Calculated properties

Formula, Space group, System, Method, Remark, Result
rhombohedral Al3InN3As, No. 160, -0.75% biaxial strain in the (0001) plane, LDA, -, "density of states within about 0.2 eV of the Fermi level 0.135 states/eV per atom; energy relative to the unstrained cell 0.723 meV/atom; mean in-plane stress, positive in tension -1.520 GPa"
TaPt2, I4/mmm, -, PET-OMAD-S (machine-learned potential), without LO-TO splitting, highest zone-center phonon 177 cm⁻¹
trigonal SnLiRbCl6, No. 149, +0.8% biaxial strain in the (0001) plane, HSE06, without LO-TO splitting, highest zone-center phonon 316 cm⁻¹
trigonal TlPbRbBr6, No. 149, -, PBEsol, -, mean electronic relative permittivity 3.704; long-wavelength refractive index (mean over directions) 1.925
tetragonal CsCl2, No. 139, "-1.5% uniaxial strain along [100], other dimensions held", PBEsol, without LO-TO splitting, highest zone-center phonon 344 cm⁻¹
ScAlN2, R-3m, +6.75% shear strain between [1-100] and [11-20], r2SCAN, -, mean distance to the nearest neighbour 2.063 Å; shortest distance from Al to its first shell of neighbours 2.024 Å; longest distance from Al to its first shell of neighbours 2.153 Å
cubic SnAlPt, No. 216, -, PBEsol, -, volume 19.4 Å³ per atom
orthorhombic W2Ti2C3, No. 44, -, vdW-DF2, -, density of states within about 0.2 eV of the Fermi level 0.426 states/eV per atom
rhombohedral LuRb3Br6, No. 148, -, PBEsol, -, volume 39.2 Å³ per atom
trigonal PbAuAs, No. 156, on the lattice of AuSbAs, PBEsol, -, lowest optical phonon at the zone centre (negative if imaginary) 88.19 cm⁻¹
stannite ZnCu2GeS4, -, -1% biaxial strain in the (001) plane, CHGNet 0.3.0 (machine-learned potential), -, volume 19.0 Å³ per atom
rhombohedral HgK2Rb2P2, No. 166, -, HLE17, -, electron effective mass 0.39 electron masses
orthorhombic Ti2BN, No. 63, -, PET-OMat-S (machine-learned potential), -, volume 10.2 Å³ per atom
cubic Y4NO3, No. 221, -, HSE06, -, bulk modulus 168 GPa
ZrNbGa2Sb2, P4mm, -, PET-OMat-S (machine-learned potential), -, bulk modulus 94 GPa
tetragonal Zn2CdMgSe4, No. 111, -, PBEsol, -, elastic Debye temperature 233.8 K
LaAgZn2, F-43m, -, HSE06, -, elastic constant C44 3.87 GPa; Poisson's ratio (Hill average) 0.441; longitudinal speed of sound in a polycrystal 3.147 km/s; transverse speed of sound in a polycrystal 1.019 km/s; elastic Debye temperature 124.0 K
AgPdCuSn, I-4m2, -, HSE06, -, calculated band gap 0.00 eV
hexagonal Ga3P2As, No. 186, -, r2SCAN, -, lattice constant a 3.892 Å; lattice constant c 19.27 Å; density 4.548 g/cm³; mean distance to the nearest neighbour 2.379 Å
ZrTa, P4/nmm, -, HSE06, -, volume 20.6 Å³ per atom
laitakarite (Bi4Se3), No. 166, +2% biaxial strain in the (0001) plane, rVV10, -, "energy relative to the unstrained cell 4.944 meV/atom; mean in-plane stress, positive in tension 1.264 GPa"
tetragonal AgSrO2, No. 123, "+1.6% uniaxial strain along [001], other dimensions held", r2SCAN, -, mean distance to the nearest neighbour 2.251 Å; shortest distance from Sr to its first shell of neighbours 2.706 Å; longest distance from Sr to its first shell of neighbours 2.706 Å
In2SnCl2Br2, C2/m, -, LDA, -, volume 29.0 Å³ per atom
rhombohedral Pb3Mg2S5, No. 166, +2% uniaxial strain along [1-100], MACE-MPA-0 (machine-learned potential), -, "energy relative to the unstrained cell 1.526 meV/atom; uniaxial stress, positive in tension 1.050 GPa"